Within PBEsol, Co (P63/mmc) (in shear on (11-20) along [0001], other stresses relaxed) is found to have a min. phonon freq. (10.5% shear strain, small-supercell q-points, excl. Γ acoustic modes, imaginary if < 0) of 1.90 THz.
GaSb (F4̄3m, cubic) (under (001)[100] shear, all other stress components relaxed) was studied in r2SCAN, where its min. phonon freq. (24.5% shear strain, small-supercell q-points, excl. Γ acoustic modes, imaginary if < 0) equals 1.38 THz.